Computed values

A C atom (bonded to 3 H and Al, and to Si of the surface) of intact adsorbed AlHMe2 on clean Si(100)-p(2×2) with buckled dimers (areal coverage of 0.85 per square nanometer) was studied in HSE06 ΔSCF on r2SCAN+rVV10 geometries (remark: not checked against measurements; at best metastable, as a reacted form is lower), where its core-level C 1s binding-energy shift (relative to C bonded to 3 H and Al in gaseous AlHMe2) equals 0.59 eV.
Within HSE06 ΔSCF on r2SCAN+rVV10 geometries, a C atom (bonded to 3 H and C) of intact adsorbed MeCHO on OH-terminated m-HfO$_2$($\bar{1}$11) (terminal OH: 2.3 nm⁻², bridging OH: 2.3 nm⁻²) (areal coverage of 0.76 per square nanometer) (remark: not checked against measurements; a bond of the surface opens) is found to have a core-level C 1s binding-energy shift (relative to C bonded to 3 H and C in gaseous MeCHO) of -1.89 eV.
A C atom (in a molecule with no bond to the surface; bonded to H, N and 2 C; one of 2 alike) of intact adsorbed SiH3(NiPr2) on hydroxylated α-cristobalite SiO$_2$(101) (single silanols, 4.9 OH/nm²) (areal coverage of 0.61 per square nanometer) was studied in HSE06 ΔSCF on r2SCAN+rVV10 geometries (remark: not checked against measurements), where its core-level C 1s binding-energy shift (relative to C bonded to H, N and 2 C in gaseous SiH3(NiPr2)) equals 0.05 eV.
Within PBEsol ΔSCF on r2SCAN+rVV10 geometries, a C atom (bonded to 3 H and C; one of 2 alike) of intact adsorbed 3-hexyne on pristine ruthenium (0001) substrate (areal coverage of 0.99 per square nanometer) (remark: not checked against measurements) is found to have a core-level C 1s binding-energy shift (relative to C bonded to 3 H and C in gaseous hexyne, after adding the adsorbate-free surface's work function) of -1.10 eV.